Q: What does DFT-PBEsol give for In3 Mg1 Sn2 (space group #65)?
A: The volume is 25.0 Å³ per atom.

Q: What does MACE-MPA-0 (machine-learned potential) give for Co1 Nb2 Si2 (space group #12)?
A: The lowest optical phonon at the zone centre (negative if imaginary) is 120.6 cm⁻¹.

Task: estimate the hybrid DFT (HSE06) result for the neutral point defect V_Te (site 4 of 5) in Cd1 Hg2 Te5 Zn2 (space group #8) (30-atom cell, chemical potentials of the pure elements) (remark: doubtful: it includes the strain energy of another functional's geometry).
Answer: formation energy 1.93 eV

Q: What does hybrid DFT (HSE06) give for the (010) Co1 Fe2 Ni3 surface (space group #65) (15.7 Å slab)?
A: The work function is 4.48 eV.

Task: estimate the hybrid DFT (HSE06) result for Ni5 V1 (space group #12).
Answer: calculated band gap 0.00 eV

Task: estimate the DFT-PBEsol result for the point defect Zr_La in Al1 Ba1 La1 S4 (space group #11) (1-in-4 replacement) (remark: doubtful).
Answer: net spin moment of the cell 0.556 μB and largest spin moment on one atom 0.251 μB

Q: What does HISS give for the (010) surface of CuBSSe (space group Cc) (3.6 Å film)?
A: The electron affinity is 3.44 eV.

Q: What does r²SCAN+SOC give for the (11-20) surface of Zr4C2SbS (space group P-6m2) (5.1 Å film)?
A: The density of states within about 0.2 eV of the Fermi level is 0.452 states/eV per atom.